Computed values

Within GGA-PBEsol, Nb3Ga2 (P4/mbm, tetragonal) is found to have a frequency of the lowest Γ-point optical mode (negative values denote imaginary frequencies) of 104.1 cm-1. Ti2HfC (P63/mmc, hexagonal) was studied in HSE, where its frequency of the lowest Γ-point optical mode (negative values denote imaginary frequencies) equals 37.83 cm-1. Fe6AlGaSi4 (I4/mmm, tetragonal) (under uniaxial strain of +1.5% in the [001] direction) was studied in r²SCAN, where its frequency of the lowest Γ-point optical mode (negative values denote imaginary frequencies) equals 146.7 cm-1. Within r²SCAN, MgLaCuP2 (P3m1, trigonal) is found to have a frequency of the lowest Γ-point optical mode (negative values denote imaginary frequencies) of 95.73 cm-1, an average ε_∞ of 12.03 and a n_∞ (orientational average) of 3.468. ScZrRuPt (F-43m, cubic) ((001) plane strained biaxially by -1%) was studied in PET-OMat-S (machine-learned potential), where its frequency of the lowest Γ-point optical mode (negative values denote imaginary frequencies) equals 97.60 cm-1. Within GGA-PBEsol, AgInTe2 (R3m) is found to have a frequency of the lowest Γ-point optical mode (negative values denote imaginary frequencies) of 25.45 cm-1. AgNi2VS4 (P-42m, tetragonal) (under uniaxial strain of +1.2% in the [110] direction) was studied in MACE-MPA-0 (machine-learned potential), where its frequency of the lowest Γ-point optical mode (negative values denote imaginary frequencies) equals 47.31 cm-1. Within r²SCAN, In3Al2AsSb4 (R3m) (at 1.5 GPa) is found to have a frequency of the lowest Γ-point optical mode (negative values denote imaginary frequencies) of 27.70 cm-1. PdC2 (Pa-3) was studied in SevenNet-l3i5 (machine-learned potential), where its frequency of the lowest Γ-point optical mode (negative values denote imaginary frequencies) equals 107.6 cm-1. Within HSE12, Ti2ZnAl (I4/mmm, tetragonal) is found to have a frequency of the lowest Γ-point optical mode (negative values denote imaginary frequencies) of 195.6 cm-1. AgLa2Y (I-4m2, tetragonal) (fixed MgLa2Y cell) was studied in HSE, where its frequency of the lowest Γ-point optical mode (negative values denote imaginary frequencies) equals -49.92 cm-1. Within PET-OMAD-S (machine-learned potential), Cd2BeSeTe2 (Imm2, orthorhombic) is found to have a frequency of the lowest Γ-point optical mode (negative values denote imaginary frequencies) of 36.11 cm-1, a lattice thermal conductivity (κ_xx + κ_yy + κ_zz)/3 at room temperature of 3.543 W/m-K and a Tr(κ_L)/3 at room temperature with zero isotopic mass variance of 3.614 W/m-K.